Calculated properties

amorphous InGaZnO_x (In/Ga/Zn molar ratio 5/1/6), In atom (bonded to 5 O; 3.58 Å from the defect) at interstitial H (charge -1; as a hydroxyl; nearest metals Zn at 2.5 Å, Zn at 2.6 Å, Ga at 2.6 Å, Zn at 2.7 Å and Zn at 3.0 Å) by HSE06 on r²SCAN geometries (remark: such values missed their lab check, which had only other elements; a learned potential made the glass; it may ionize in a larger cell; metals trap two of the electrons, and in HSE06 such forms are almost never as stable as charge +1; includes a lasting rearrangement of the glass) -> quadrupole coupling C_Q of ¹¹⁵In 182 MHz
amorphous InGaZnO_x (In/Ga/Zn molar ratio 3/1/1), In atom (bonded to 6 O; 2.63 Å from the defect) at an O vacancy holding two H (charge +2; as one H on metal and a hydroxyl; the missing O was bonded to 1 In and 2 Ga; nearest metals Ga at 1.9 Å, Ga at 2.2 Å, In at 2.8 Å, In at 3.4 Å and In at 3.5 Å) by HSE06 on r²SCAN geometries (remark: such values missed their lab check, which had only other elements; a learned potential made the glass) -> quadrupole coupling C_Q of ¹¹⁵In -248 MHz
amorphous InGaZnO_x (In/Ga/Zn molar ratio 2/1/3), In atom (bonded to 6 O; 2.79 Å from the defect) at two interstitial H from a split H2 (charge 0; as one H on metal and a hydroxyl; the metals nearest to either H are Zn at 1.7 Å, Zn at 1.8 Å, Zn at 2.2 Å, In at 2.6 Å and In at 2.8 Å) by LAK on r²SCAN geometries (remark: such values missed their lab check, which had only other elements; a learned potential made the glass) -> quadrupole coupling C_Q of ¹¹⁵In -360 MHz
amorphous InGaZnO_x (In/Ga/Zn molar ratio 10/1/1), In atom (bonded to 6 O; 3.64 Å from the defect) at interstitial H (charge +1; as a hydroxyl; nearest metals Zn at 2.5 Å, In at 2.8 Å, In at 2.9 Å, In at 2.9 Å and In at 3.0 Å) by LAK on r²SCAN geometries (remark: such values missed their lab check, which had only other elements; a learned potential made the glass) -> quadrupole coupling C_Q of ¹¹⁵In -109 MHz
amorphous InGaZnO_x (In/Ga/Zn molar ratio 2/3/1), In atom (bonded to 5 O; 3.11 Å from the defect) at interstitial H (charge +1; as a hydroxyl; nearest metals Ga at 2.3 Å, Ga at 2.6 Å, In at 2.6 Å, In at 3.0 Å and Ga at 3.0 Å) by LAK on r²SCAN geometries (remark: such values missed their lab check, which had only other elements; a learned potential made the glass) -> quadrupole coupling C_Q of ¹¹⁵In 163 MHz
In-Zn-O in the amorphous phase (In:Zn at. ratio 2:1), In atom (with a share of the trapped electrons; neighbours O at 2.08, 2.26, 2.26, 2.35 and 2.49 Å; nearest metal In at 3.02 Å; 2.81 Å from the defect) at interstitial H (charge -1; as a hydroxyl; nearest metals In at 2.6 Å, In at 2.8 Å, In at 2.8 Å, In at 2.8 Å and In at 3.2 Å) by HSE06 on r²SCAN geometries (remark: such values missed their lab check, which had only other elements; a learned potential made the glass; it may ionize in a larger cell; metals trap two of the electrons, and in HSE06 such forms are almost never as stable as charge +1; includes a lasting rearrangement of the glass) -> quadrupole coupling C_Q of ¹¹⁵In -321 MHz, field-gradient asymmetry η 0.09
In-Ga-O in the amorphous phase (In:Ga at. ratio 1:2), In atom (bonded to 6 O; 3.80 Å from the defect) at an O vacancy holding one H (charge +1; as H on metal; the missing O was bonded to 3 Ga; nearest metals Ga at 1.6 Å, Ga at 2.8 Å, Ga at 2.9 Å, In at 3.1 Å and Ga at 3.5 Å) by DFT (r2SCAN) (remark: such values missed their lab check, which had only other elements; a learned potential made the glass; the sign means little, as η is near 1) -> quadrupole coupling C_Q of ¹¹⁵In -149 MHz, field-gradient asymmetry η 0.99
In-Zn-O in the amorphous phase (In:Zn at. ratio 1:2), In atom (bonded to 6 O; 3.86 Å from the defect) at interstitial H (charge -1; as a hydroxyl; nearest metals Zn at 2.5 Å, Zn at 2.6 Å, Zn at 2.6 Å, In at 2.7 Å and In at 2.7 Å) by LAK on r²SCAN geometries (remark: such values missed their lab check, which had only other elements; a learned potential made the glass; it may ionize in a larger cell; metals trap two of the electrons, and in HSE06 such forms are almost never as stable as charge +1; includes a lasting rearrangement of the glass) -> quadrupole coupling C_Q of ¹¹⁵In 113 MHz